With r2SCAN, we obtain for potassium iodate (KIO$_3$) (P6$_3$) a density of 2.97 g/cm³ and a cohesive energy of 3.03 eV/atom. Measurements on KIO3 (P1) find a density of 3930 kg/m³, or 3.93 g/cm³ (305 K). With r2SCAN, we obtain for Ga$_2$MgSiN$_4$ (Pmn2$_1$) a magnetic moment of 0.0 μB per atom. Calculations on zinc cadmium thiocyanate (CdZn(SCN)$_4$) (I$\bar{4}$) with DD-r2SCANH with spin-orbit coupling yield an excess of the least direct gap over the band gap by DD-r2SCANH of 0.17 eV. With r2SCAN, we obtain for Ru$_2$La$_3$Ge$_3$ (Cmcm) a root-mean-square Fermi velocity of 2.10 10⁵ m/s. Calculations on Y4Ir4B7 (P1) with r2SCAN yield a volume of 13 Å³ per atom. Calculations on BaTi3Bi4 (Fmmm) with r2SCAN yield a magnetic moment of 0.0 μB per atom. Calculations on tetragonal BaTiO3 (P4mm) with r2SCAN yield a magnetic moment of 0.0 μB per atom. With PBEsol, we obtain for Ti$_2$CS (P6$_3$/mmc) a phonon-limited resistivity at 300 K along the best direction of 14.04 μΩ cm, a ratio of the highest to the lowest resistivity by direction of 1.20 and a resistivity at 300 K of a square wire 8 nm wide of 41.5 μΩ cm. Calculations on ZnYbSi (P$\bar{6}$m2) with r2SCAN (remark: the magnetic order is undecided) yield a magnetic moment of 0.1 μB per atom. Calculations on TlNi2S3 (P-3m1) with r2SCAN+rVV10 yield a lowest optical vibration at Γ of 50 cm⁻¹ and a highest vibration at Γ, with the longitudinal shift of 378 cm⁻¹. With r2SCAN, we obtain for ZnBeSe$_4$C$_4$N$_4$ (P2$_1$) a density of 2.54 g/cm³, an energy above competing phases of 344 meV/atom and a cohesive energy of 4.59 eV/atom. With rev-vdW-DF2, we obtain for Cu$_2$CaSrO$_4$ (Amm2) a formation energy of -1.9 eV per atom. Calculations on PtNd$_2$BaO$_5$ (P4/mbm) with r2SCAN, of the electrons alone, at long wavelengths yield a refractive index of 2.284 and a birefringence of 0.079. Calculations on Bi$_3$Rh (Pnma) with r2SCAN+D4 yield a volume of 27 Å³ per atom. With r2SCAN, we obtain for Ni$_2$Ac (P6/mmm) a magnetic moment of 0.0 μB per atom. Calculations on NaTaB$_2$O$_6$ (R$\bar{3}$) with r2SCAN yield an electronic permittivity by r2SCAN of 3.24. Calculations on SiBr2Cl4 (C2) with HSE06 yield a computed band gap of 2.0 eV. Calculations on WCsB$_3$O$_8$ (P1) with r2SCAN yield a density of 3.93 g/cm³ and a cohesive energy of 6.31 eV/atom. Calculations on Mo$_2$SrN$_2$ (P$\bar{3}$m1) with isotropic Eliashberg theory in PBEsol yield a superconducting temperature by isotropic Eliashberg theory of 0.3 K. Calculations on TlCu$_2$Sr$_2$ (R$\bar{3}$m) with PBEsol yield a magnetic moment of 0.0 μB per atom. With r2SCAN+D4, we obtain for AuAgI$_2$Cl$_2$ (C2/c) a magnetic moment of 0.0 μB per atom. With r2SCAN, we obtain for dicalcium plumbide (Ca$_2$Pb) (P6$_3$/mmc) a volume of 31 Å³ per atom. With PBEsol, we obtain for La5ScAl2 (Amm2) a magnetic moment of 0.0 μB per atom. With HSE06, we obtain for BaSCNCl (P2$_1$/m) a magnetic moment of 0.0 μB per atom.